At the harmonic transition-state theory on RPBE//rev-vdW-DF2 level, cyclo[C(CHC)CHCHCHCHCH](ads) + O(ads) → cyclo[C(CHC)CHCCHCHCH](ads) + OH(ads) on Ru(10-11) (remark: close to its periodic image, so may depend on the cell's size) shows a log10 of the site-normalized forward rate constant in s⁻¹ at unit coverages, 200 °C of -6.9, a log10 of the site-normalized forward rate constant in s⁻¹ at unit coverages, 300 °C of -3.4, a log10 of the site-normalized forward rate constant in s⁻¹ at unit coverages, 400 °C of -0.9 and a 300 °C reverse rate constant per site at unit coverages, log10(k/s⁻¹) of 4.4.